Q: What does PBEsol on HSE06 geometries give for a C_{O}-Nb_{Hf} pair in monoclinic hafnium oxide (net charge -2, electron spin 1/2, host O site with 4 bonds to Hf averaging 2.20 Å, symmetry close to C1)?
A: The net spin on all the C atoms is 0.01 electrons, the net spin on all the Hf atoms is 0.16 electrons, the net spin on all the Nb atoms is 0.60 electrons and the net spin on all the O atoms is 0.22 electrons.

Task: estimate the r2SCAN+rVV10 result for a free-standing (110) film of 6 cation layers cut from rutile (P42/mnm) SnO2 (2×1 cell, bare, doped with 1 Ti for Sn per 43 Å² cell, dopants in the second cation layer) (remark: this method missed its lab check).
Answer: segregation energy from the film's middle (negative if favorable) -0.085 eV per Ti

Task: estimate the r2SCAN result for S bound to the Ni vacancy in Ni₃Al (trinickel aluminide) in Pm-3m (S coordinated by 8 Ni and 4 Al) (remark: run without spin, though r2SCAN would give the crystal moments).
Answer: vibrational energy ħω of S in the fixed host (lowest of three modes) 11 meV, vibrational energy ħω of S in the fixed host (middle of three modes) 25 meV and vibrational energy ħω of S in the fixed host (highest of three modes) 25 meV

Q: What does finite-field PBEsol give for those unreacted O-H bonds that were held in place (3 per cell) around the step O-H* + Si(nPr)(OMe)3 → O-Si(nPr)(OMe)2* + MeOH on amorphous SiO₂ surface with 4.1 OH groups per nm² (cell area 1.5 nm²) (remark: not checked against measurements; one small patch, and a learned potential made the glass; another conformer than in r2SCAN+rVV10; the product may have lower forms; each bond is taken as a local mode)?
A: The summed infrared intensity of their stretches (after the step, field normal to the surface) is 24 km/mol.

Task: estimate the HSE06 result for a Ge_{Si}-Nᵢ pair in diamond cubic silicon in Fd-3m (spin magnetic moments of 1 and 0 μB in charge states 0 and -1, respectively, metastable in charge state -1) (remark: such values missed their lab check).
Answer: emission width at 0 K (hole capture at charge -1) 0.15 eV

Task: estimate the r2SCAN result for a Mg_{Si}-P_{C} pair in 4H-silicon carbide in P6₃mc (4H polytype, charge -1, C3v symmetry, atom: the defect's Mg, with 4 C and 1 P as neighbours).
Answer: on-site force constant (stiffest axis, with all other atoms held) 17.6 eV/Å², on-site force constant (middle axis, with all other atoms held) 17.5 eV/Å² and on-site force constant (softest axis, with all other atoms held) 13.5 eV/Å²

Q: What does r2SCAN+rVV10 give for the etch step (*Ge)GeH3 + HCl(g) → *GeH + GeH3Cl(g) (HCl breaking the last Ge-Ge back bond) on Ge(111), with one H on each top Ge atom (1.25 nm² cell)?
A: The change in the cell's outward dipole (at the transition state, from the surface before the step) is -0.40 e Å, the Hirshfeld charge of the reacting Cl atom (at the transition state) is -0.34 e, the Hirshfeld charge of the reacting H atom (at the transition state) is -0.04 e and the change in the cell's outward dipole (after the step, with any gaseous product gone, from the surface before the step) is -0.01 e Å.

Task: estimate the PBEsol ΔSCF on r2SCAN+rVV10 geometries result for an Al atom (bonded to 3 H and N, and to O of the surface) of intact adsorbed AlH3(NMe3) on (0001)-oriented α-Al₂O₃ with its surface hydroxylated to 15.3 bridging OH per nm² (coverage 0.73 × 10¹⁴ cm⁻²) (remark: not checked against measurements).
Answer: core-level Al 2p3/2 binding-energy shift (relative to Al bonded to 3 H and N in gaseous AlH3(NMe3)) -1.12 eV

Q: What does r2SCAN with HSE06 band edges give for the Ca_{Zn} defect in zinc-blende ZnSe in F-43m (optimal growth conditions for doping, Ca at -2.92 eV and Zn at 0 eV on a chemical-potential scale where the pure elements are 0) (remark: not checked against measurements)?
A: The formation energy with Fermi level at valence band top (charge 0) is 1.31 eV and the formation energy with Fermi level in mid gap is 1.31 eV.

Task: estimate the PBEsol result for the band of the In-O stretch of O bonded to In and Mo (one mode per cell) at the reacting site after the step MoO2Cl2 → MoO2Cl* + Cl* on clean InP(110) (cell area 1.5 nm²) (remark: not checked against measurements; the product may have lower forms).
Answer: infrared intensity (per cell, field normal to the surface) 0.1 km/mol

Task: estimate the HSE06-D3//r2SCAN+rVV10 result for Hf(NMe2)4 adsorbed on GaAs(110), with one OH on each top Ga and one H on each top As (not dissociated, surface concentration 0.74E14 cm-2) (remark: not checked against measurements; the surface is metastable, as it has a lower form; at best metastable, as a reacted form is lower in r2SCAN+rVV10; a bond of the surface opens).
Answer: adsorption energy (negative if bound) -1.81 eV

Q: What does harmonic transition-state theory on RPBE//rev-vdW-DF2 give for PF₃* dissociation to PF₂* + F* on the CoSi₂(110) surface exposing both Co and Si?
A: The log10 of the forward rate constant in s⁻¹ (200 °C) is 2.3, the log10 of the forward rate constant in s⁻¹ (300 °C) is 4.1, the log10 of the forward rate constant in s⁻¹ (400 °C) is 5.4, the log10 of the backward rate constant in s⁻¹ (300 °C, per site at unit coverages) is 5.1 and the log10 of the reaction probability per collision from the gas (300 °C) is -5.0.